First-principles data

With r²SCAN+D3(BJ), we obtain for SrMgCdAs2O8 (#146) a highest Γ-point phonon frequency of the simulation cell of 922.7 cm^-1.
With PBEsol, we obtain for Zn2Si (zinc silicide) (#225) a C44 of 31.18 GPa, a Poisson's ratio (Hill) of 0.368, a speed of sound (longitudinal, polycrystalline) of 4.675 km s⁻¹, a transverse elastic wave velocity in the polycrystal of 2.138 km s⁻¹ and an elastic Debye temperature θ_D of 282.6 K.
With OFR2, we obtain for AgAuInAlS2Se2 (#5) a calculated energy gap of 0.8 eV.
Calculations on MgBe2ZnSe3S (#8) with PBEsol yield an enthalpy of formation of -0.9 eV atom⁻¹.
With PBEsol, we obtain for BaSrAg2P2 (barium strontium silver phosphide) (#164) (remark: without LO-TO splitting) an ω_max(Γ) of 240 cm^-1.
Calculations on stannite Cu2CdGeTe4 (under uniaxial strain of -1.6% in the [001] direction) with r²SCAN+D3(BJ)-ATM yield a strain energy per atom of 0.847 meV atom⁻¹ and a uniaxial stress (+ tensile, − compressive) of -0.584 GPa.
Calculations on the V-Au compound VAu3 (#123) with PBEsol (remark: not the ground state; doubtful) yield a volume per atom of 16 Å³/atom.
With PBEsol, we obtain for Zn2SeTe (#122) a compression modulus of 57 GPa.
With PBEsol+DMFT, we obtain for Sr2MnSnO6 (I4/m) a max. long-lived d moment (PM state) of 2.977 μB and a largest instantaneous d-shell moment m_inst of 3.176 μB.
Calculations on MnCo5Pd2 (I4/mmm) with HSE06 yield a magnetic moment of 1.8 Bohr magnetons per atom.
Calculations on LuRu3B (lutetium ruthenium boride) (#221) with SevenNet-l3i5 (machine-learned potential) yield a polycrystalline shear modulus in the Voigt-Reuss-Hill approximation of 44.31 GPa, a Young's modulus (Voigt–Reuss–Hill average) of 123.4 GPa, a C11 of 280.3 GPa, a C12 of 148.4 GPa, a C44 of 33.77 GPa and a Poisson's ratio (Hill) of 0.393.
Calculations on SrPtTeO6 (#149) (biaxially strained by -1.5% in the (0001) plane) with PBEsol (remark: without LO-TO splitting) yield an ω_max(Γ) of 663 cm^-1.
With SevenNet-0 (machine-learned potential), we obtain for Pd3Ir3GeSi2 (#174) a volume per atom of 15 Å³/atom.
Calculations on the Cu-Ga-Al compound CuGaAl (#107) with LDA yield a N(E) within ~0.2 eV of E_F of 0.335 states/eV per atom and a Fermi-surface average of v_F of 12.06 10⁵ m/s.
With r²SCAN+rVV10, we obtain for VTe2 (vanadium telluride) (#187) (biaxially strained by +1% in the (0001) plane) a largest local spin magnetic moment μ_spin of 1.302 μB, a strain energy per atom of 2.122 meV atom⁻¹ and an average in-plane stress (tensile positive) of 1.052 GPa.
Calculations on BaAgGa3 (I4mm) (+1.6% biaxial strain in the (001) plane) with OFR2 yield a volume per atom of 23 Å³/atom.
Calculations on SrPdAuSi2 (strontium palladium gold silicide) (#119) with vdW-DF2 (remark: without LO-TO splitting) yield an ω_max(Γ) of 300 cm^-1.
With PBEsol, we obtain for Pb2HfSe4 (lead hafnium selenide) (#139) a lowest zone-centre optic mode frequency (negative when imaginary) of -82.51 cm^-1.
Calculations on the Mg-Ag-In-Sn compound MgAgInSn (#156) with HSE06 yield an enthalpy of formation of 0.0 eV atom⁻¹.
With r²SCAN, we obtain for SrCaAg2Cu2Si4 (#21) a lowest zone-centre optic mode frequency (negative when imaginary) of 76.87 cm^-1.
With LDA, we obtain for CsK2Cl3 (cesium potassium chloride) (#164) (remark: doubtful: it includes the strain energy of another functional's geometry) an enthalpy of formation of -2.1 eV atom⁻¹.
With LDA, we obtain for the Rh-Cu compound RhCu4 (#139) a N(E) within ~0.2 eV of E_F of 0.797 states/eV per atom.
Calculations on Li2TlPO4 (#121) with HSEsol yield a C44 of -13.73 GPa.
Calculations on CsKLi4AsP (#25) with PBEsol+D3(BJ) yield a compression modulus of 25 GPa.